{"formula": "hydroxylated monoclinic HfO2(-111) surface (2.3 terminal OH/nm², 2.3 bridging OH/nm²)", "case": "C atom (in C9H21HfO3; bonded to H, O and 2 C; one of 3 alike) of the adsorbed product of the step O-H* + Hf(OiPr)4 → O-Hf(OiPr)3* + iPrOH, at a coverage of 0.76/nm²", "xc": "PBEsol ΔSCF on r²SCAN+rVV10 geometries", "remark": "not checked against measurements; the product may have lower forms", "core-level C 1s binding-energy shift (relative to C bonded to H, O and 2 C in gaseous Hf(OiPr)4) [eV]": 0.04}
{"formula": "hydroxylated α-Al2O3 (0001) facet with bridge-bonded OH at a surface concentration of 15.3/nm²", "case": "C atom (in C5HF6O2, which has no bond to the surface; bonded to H and 2 C) of reacted hexafluoroacetylacetone (enol) (split into C5HF6O2 (with no bond to the surface) and H (on O)), at a coverage of 0.73/nm²", "xc": "r²SCAN ΔSCF on r²SCAN+rVV10 geometries", "remark": "not checked against measurements; other products may be lower", "C 1s core-electron binding energy shift (ΔCEBE) relative to C bonded to H and 2 C in the free Hhfac molecule [eV]": -2.83, "initial-state part of the C 1s shift (relative to C bonded to H and 2 C in gaseous Hhfac) [eV]": -1.87, "final-state (screening) part of the C 1s shift (relative to C bonded to H and 2 C in gaseous Hhfac) [eV]": -0.96}
{"formula": "clean (110) surface of molybdenum", "case": "C atom (bonded to 2 H and 2 C; one of 2 alike) of intact adsorbed BuOH, at a coverage of 0.89/nm²", "xc": "PBEsol ΔSCF on r²SCAN+rVV10 geometries", "remark": "not checked against measurements", "core-level C 1s binding-energy shift (relative to C bonded to 2 H and 2 C in gaseous BuOH, 1.52 and 1.52 Å from its heavy neighbours, after adding the adsorbate-free surface's work function) [eV]": -0.63}
{"formula": "β-Si3N4", "sg": "P63/m", "case": "C on Si's site next to O on N's site, charge -1, on the N site with 3 Si at 1.73 to 1.74 Å, atom: C with 3 N at 1.51 to 1.54 Å and 1 Si at 1.95 Å, part of the defect", "xc": "PBEsol ΔSCF on r²SCAN geometries", "remark": "such values missed their lab check", "C 1s core-level binding energy shift relative to substitutional C on the Si site in charge state 0 [eV]": -3.82}